Crystal  Case  Functional  Remark  Infrared band strength per cell for out-of-plane polarisation [km/mol]
α-cristobalite SiO2(101) with 4.9 single silanols per nm²  band of the Hf-Cl stretch of Cl bonded to Hf (the higher in wavenumber of 2 such; one mode per cell) at the reacting site after the step Ta-O-H* + HfCl4 → Ta-O-HfCl3* + HCl (earlier: TaCl5 binds at O-H and loses Cl as HCl, then H2O replaces the grafted group's Cl with OH, releasing HCl (four times)), 1.6 nm² cell  r2SCAN+rVV10  not checked against measurements; the product may have lower forms; less sure, as it couples to atoms that were held  36